{"formula": "amorphous SiO₂ with 4.1 OH per 100 Å² of surface", "case": "MoOCl4 adsorbed on a full inhibitor layer of ethanol (bound by EtOH + OH* → C2H5O* + H2O; 3.4 per nm²), less one molecule per cell,, 1.45 nm² cell", "xc": "transition-state theory on rev-vdW-DF2//r²SCAN+rVV10", "remark": "not checked against measurements; one patch of a glass that a learned potential made; the slab has a lower form; with estimated vibrations", "Arrhenius E_des for intact molecular desorption at 400 °C [eV]": 0.87, "lg(k_des/s⁻¹), molecular desorption, T = 250 °C": 9.8, "lg(k_des/s⁻¹), molecular desorption, T = 400 °C": 11.7, "lg(k_des/s⁻¹), molecular desorption, T = 550 °C": 12.9}
{"formula": "bare monoclinic HfO₂(1̄11) slab", "case": "one impact of a neutral 25 eV Ar atom, incident along the normal, aimed at a point 0.1 Å from the highest Hf atom, on a line that passes 1.69 Å from O at the top and 0.10 Å from Hf 0.9 Å below the top, slab at 0 K", "xc": "r²SCAN molecular dynamics", "remark": "not checked against measurements; one trajectory, not a mean", "reflected Ar kinetic energy [eV]": 11.40, "reflected Ar energy as a percentage of its incident energy [%]": 45.6, "outgoing angle of the reflected argon atom with respect to the surface normal [deg]": 12, "deflection angle of the reflected Ar from its incoming direction [deg]": 168}
{"formula": "clean Co(0001) single-crystal surface", "case": "ordered monolayer of the amine C4H11N (R-NH2 → RNH2*, R = butyl), 5.44 molecules per nm², 2 per cell", "xc": "r²SCAN+rVV10 on rev-vdW-DF2 geometries", "remark": "not checked against measurements; uncertain by about 0.2 μB", "ΔM_spin of the FM slab upon adsorption [μB per molecule]": 0.0}
{"formula": "amorphous InGaZnO₄", "case": "In atom (neighbours O at 2.18, 2.20, 2.22, 2.22, 2.25 and 2.32 Å; nearest metal Zn at 3.06 Å; 3.92 Å from the defect) at an O vacancy (charge +1; the missing O was bonded to 2 In and 2 Zn; nearest metals In at 2.1 Å, Zn at 2.4 Å, In at 2.4 Å, Zn at 2.8 Å and Zn at 3.8 Å)", "xc": "r²SCAN", "remark": "not checked against measurements; a learned potential made the glass; it may ionize in a larger cell; this method's Ga and In couplings were 30 to 70% too small in two measured radicals; the isotropic part lacks core polarization; this form is never the stable one in HSE06", "isotropic part of the ¹¹⁵In hyperfine tensor [MHz]": 398, "smallest-magnitude principal value of the ¹¹⁵In hyperfine tensor [MHz]": 395, "middle eigenvalue of the In-115 hyperfine matrix (ordered by magnitude) [MHz]": 395, "largest-magnitude eigenvalue of the In-115 hyperfine matrix [MHz]": 404}